Q: What does DFT-HSE06 give for Ba4AgCuO6 (Cmcm)?
A: The high-frequency dielectric constant ε∞ is 4.73, the refractive index is 2.18, the birefringence δ is 0.060, the sub-gap reflectivity R is 0.137 and the electronic dipole polarizability is 28.1 Å³ per formula unit.

Task: estimate the DFT-r2SCAN result for LaAlIrO6 (P-31c).
Answer: vibrational free energy at 50 K 71 meV/atom, vibrational free energy at 100 K 69 meV/atom, vibrational free energy at 200 K 60 meV/atom, vibrational free energy at 298 K 44 meV/atom, vibrational free energy at 600 K -40 meV/atom and vibrational free energy at 1000 K -206 meV/atom